DFT results

HSE06 hybrid DFT predicts that a neutral missing Cu atom (v(Cu)) (next to 12 Cu) in copper germanide Cu₇Ge (Fm-3m, #225) (in the germanium-rich limit, using a cell of 32 atoms) (remark: doubtful: it includes the strain energy of another functional's geometry) has a formation energy of 0.57 eV.
DFT-LDA predicts that the titanium tantalum antimonide TiTaSb (I4/mmm, #139) (remark: doubtful: it includes the strain energy of another functional's geometry) has a formation energy of -0.35 eV/atom.
r2SCAN meta-GGA gives a neutral missing Si atom (v(Si)) in Ti₄SiC₂As (P-6m2, #187) (32-atom supercell) a mean outward shift of the defect site's first shell of neighbours of 0.014 Å and a largest shift of a host atom of 0.180 Å.
SCAN+rVV10 predicts that a neutral missing Al atom (v(Al)) (site 4 of 4) in intermetallic CaMg₃Al₈ (P3m1, #156) (vs. pure elements, 36 atoms/cell) (remark: doubtful: it includes the strain energy of another functional's geometry) has a formation energy of 0.62 eV.
r2SCAN meta-GGA gives the intermetallic Ta₃Nb₄Mn(110) surface (P4/mmm, #123) (t_film = 11.3 Å) (remark: doubtful: the cells may be in different spin or electronic states, so their differences needn't come from the stated change) a density of states within about 0.2 eV of the Fermi level of 1.110 states/eV per atom.
HISS gives a sheet of VOBr2 (Immm) (1 layer) (remark: doubtful: this k-mesh is coarse for a metal) an electron affinity of 6.15 eV.
HSE06 hybrid DFT gives a N dopant on a C site (N(C)) (site 2 of 2) in Si₇C₄Ge₃ (R3, #146) (12.5% N doping) a calculated widest gap near the Fermi level of 1.102 eV and a calculated gap between filled and empty levels of 0.000 eV.
r²SCAN-L predicts that the neutral Cu interstitial (Cuᵢ) in vanadium fluoride VF₃ (Pm-3m, #221) (in the fluorine-rich limit, using a cell of 32 atoms) (remark: doubtful: it includes the strain energy of another functional's geometry) has a formation energy of 2.28 eV.
HISS predicts that the (100) surface of ZnTa2O6 (Imm2) (5.6 Å film) (remark: doubtful: it includes the strain energy of another functional's geometry) has a surface energy of 0.89 J/m2.
GGA-PBEsol predicts that Al substituting for Ni in K2PdNiH6 (P-3m1) (1 in 6) has a substitution energy of 0.82 eV.
v2-sregTM predicts that the intermetallic Ca₃Pt₂Au(100) surface (Cmmm, #65) (t_film = 4.9 Å) has a density of states within about 0.2 eV of the Fermi level of 0.221 states/eV per atom.
N12-SX gives neutral Pt on the S site (Pt(S)) (site 2 of 4) in zirconium tin platinum sulfide ZrSnPt₂S₈ (P-3m1, #164) (36-atom supercell) a calculated widest gap near the Fermi level of 1.276 eV and a calculated gap between filled and empty levels of 1.276 eV.
MACE-MPA-0 (machine-learned potential) predicts that the intermetallic Ba₂CuZn(110) surface (Amm2, #38) (t_film = 9.8 Å) has a surface energy of 0.34 J/m2.
r²SCAN+D3(BJ) predicts that the Al₃PAs₂(10-10) surface (P6₃mc, #186) (t_film = 3.4 Å) has an ionization potential of 5.87 eV.
GGA-PBEsol gives intermetallic Ba₂LaRh (P4/nmm, #129) a volume of 39.7 Å³/atom.
HISS predicts that a (110)-cut slab of intermetallic NbRh₂Al (~8 Å thick, outermost Al replaced by Cd) (remark: doubtful) has a density of states within about 0.2 eV of the Fermi level of 0.486 states/eV per atom.
r²SCAN+D3(BJ) gives a free-standing 2D crystal of V₂Pt₃Se₅Te₅ (Cm, #8) (1-layer) a density of states within about 0.2 eV of the Fermi level of 0.238 states/eV per atom, a spin polarisation near the Fermi level of 20.97 % and a largest spin moment on one atom of 1.393 μB.
optB86b-vdW gives Sb substituting for Al (site 1 of 3) in MnAl6 (Cmcm) (1 in 24) (remark: doubtful: it includes the strain energy of another functional's geometry) a substitution energy of 1.02 eV.
HSE06 hybrid DFT gives Ir substituting for Pt in BaPt2Zn4 (P42/mnm) (1 in 8) a density of states within about 0.4 eV of the Fermi level of 0.250 states/eV per atom.
HSE06 hybrid DFT predicts that Ag6NiRh2Au3 (Cmmm) has a magnetic moment of 0.19 μB/atom.
DFT-LDA gives a Bi dopant on a Sn site (Bi(Sn)) (next to 1 Ge and 3 Sn) in Sn₃Ge₇Si₂ (P3m1, #156) (substituted fraction x = 1/9) a density of states within about 0.4 eV of the Fermi level of 0.222 states/eV per atom.
DFT-LDA predicts that the Rb₂HOBr(010) surface (P2₁/m, #11) (t_film = 11.0 Å) has an electron affinity of 1.95 eV.
HSE06 hybrid DFT predicts that Hf substituting for Ca in CaMg3 (P63/mmc) (1 in 12) has a substitution energy of 1.12 eV.
HSE06 hybrid DFT predicts that the intermetallic Au₂CuSn₄(110) surface (C2/m, #12) (t_film = 11.6 Å) has a density of states within about 0.2 eV of the Fermi level of 0.346 states/eV per atom.